Computed values

Compound, Space group, System, Method, Result
In3N2P, "P3m1, #156", "neutral In vacancy (site 6 of 6), 36-atom cell", LDA, density of states within about 0.4 eV of the Fermi energy 0.317 states/eV per atom
TiVN, "Cmmm, #65", -, r2SCAN, density of states within about 0.4 eV of the Fermi energy 0.703 states/eV per atom; enthalpy of mixing ΔH_mix from the P42/mnm end members Ti2N and V2N -0.747 meV per atom
YCuAl, "P31m, #157", "Pb atom occupying an Al lattice site, 1 in 9", r2SCAN, density of states within about 0.4 eV of the Fermi energy 0.501 states/eV per atom
CaZn4Si3, P4/mmm, "neutral Zn-on-Si antisite (5-fold site), 32-atom cell", r2SCAN, density of states within about 0.4 eV of the Fermi energy 0.207 states/eV per atom
NbW3S5Te3, "P3m1, #156", -, r2SCAN-L, density of states within about 0.4 eV of the Fermi energy 0.285 states/eV per atom
Hf5Si3, "P6_3/mcm, #193", "Fe atom occupying a Si lattice site, 5.56% Fe", r2SCAN, density of states within about 0.4 eV of the Fermi energy 0.497 states/eV per atom; degree of spin polarisation around EF -1.98 %; net spin magnetization integrated over the cell 2.388 μB; maximum spin magnetic moment on a single atom 2.496 μB
Y2Pt3AgGe4, "P-4m2, #115", "neutral antisite Y on the Pt sublattice (5-fold site), 30-atom cell", HSE06, density of states within about 0.4 eV of the Fermi energy 0.308 states/eV per atom
WMoS2Te2, "P2_1/m, #11", "Sb atom occupying a Mo lattice site, 1 in 4", SCAN, density of states within about 0.4 eV of the Fermi energy 0.347 states/eV per atom
Zr7Te, "Fm-3m, #225", "neutral Te vacancy, 32-atom cell", HSE06, density of states within about 0.4 eV of the Fermi energy 1.019 states/eV per atom
MgHfPd2, Fm-3m, "Zr substituting for Hf, 1 in 8", HSE06, density of states within about 0.4 eV of the Fermi energy 0.500 states/eV per atom
WC-type NbN, -, "Sc atom occupying a Nb lattice site, 1 in 18", r2SCAN, density of states within about 0.4 eV of the Fermi energy 0.273 states/eV per atom
ε-FeSi-type NiSi, -, "Cd atom occupying a Si lattice site, 1 in 16", WC, density of states within about 0.4 eV of the Fermi energy 0.335 states/eV per atom
HfMn4Ga, "F-43m, #216", "neutral Hf vacancy, 24-atom cell", HSE06, density of states within about 0.4 eV of the Fermi energy 0.364 states/eV per atom; degree of spin polarisation around EF 1.12 %; net spin magnetization integrated over the cell 53.85 μB; maximum spin magnetic moment on a single atom 3.569 μB
Hf4SnGe, "P4/mcc, #124", "Al atom occupying a Ge lattice site, 25% Al", HSE06, density of states within about 0.4 eV of the Fermi energy 0.353 states/eV per atom
Ni2In3, "P-3m1, #164", -, PBEsol, density of states within about 0.4 eV of the Fermi energy 0.348 states/eV per atom
Ta2CrC3, "P-3m1, #164", "Cu atom occupying a Cr lattice site, 1 in 8", HSE06, density of states within about 0.4 eV of the Fermi energy 0.182 states/eV per atom; degree of spin polarisation around EF -1.79 %; net spin magnetization integrated over the cell 16.91 μB; maximum spin magnetic moment on a single atom 2.528 μB
phi-AgIn2, "I4/mcm, #140", "Y atom occupying an In lattice site, 1 in 16", PBEsol, density of states within about 0.4 eV of the Fermi energy 0.387 states/eV per atom
ZrRuSi, "Cc, #9", "neutral Zr vacancy (9-fold site), 36-atom cell", r2SCAN, density of states within about 0.4 eV of the Fermi energy 0.390 states/eV per atom
V2Co3NiSi6, "R3m, #160", -, r2SCAN, density of states within about 0.4 eV of the Fermi energy 0.390 states/eV per atom
La3InO, R-3m, "Tl substituting for In, 1 in 7", r2SCAN-L, density of states within about 0.4 eV of the Fermi energy 0.721 states/eV per atom
CoGa2, "P2_1/m, #11", "Al atom occupying a Ga lattice site (11-fold site), 1 in 24", r2SCAN, density of states within about 0.4 eV of the Fermi energy 0.370 states/eV per atom
Pd2Te2SeS, -, "Br substituting for Se in a sheet, 1 in 4", HSE06+D3(BJ), density of states within about 0.4 eV of the Fermi energy 0.310 states/eV per atom
infinite-layer SrCuO2, "P4/mmm, #123", "Y atom occupying a Sr lattice site, 1 in 8", PBEsol, density of states within about 0.4 eV of the Fermi energy 0.172 states/eV per atom
GdPd2Si, "Pnma, #62", -, HSE06, density of states within about 0.4 eV of the Fermi energy 0.307 states/eV per atom; degree of spin polarisation around EF 9.80 %; maximum spin magnetic moment on a single atom 7.102 μB